Calculated properties

Formula, Space group, Case, Method, Remark, Result, measured
HoFe3Zn2, P6/mmm, -, PBEsol+SOC, -, average DOS within approximately ±0.2 eV of the Fermi level 1.479 states/eV per atom; largest atomic spin magnetic moment 3.379 Bohr magnetons; largest magnitude of the atomic orbital moment μ_L 4.001 Bohr magnetons, -
Y3AsS3, Cm, with the lattice vectors of In3AsS3, PBEsol, doubtful, hole effective mass (harmonic mean over directions) 1.621 m_e, -
Sr2Ir, I4/mcm, -, PBEsol, -, heat of formation 0.0 eV per atom, -
KGaSnS4, I-4, -, vdW-DF-cx, -, computed E_g^dir 2.483 eV, "KGaSnS4 (cubic, Pa-3): band gap = 2.1 eV"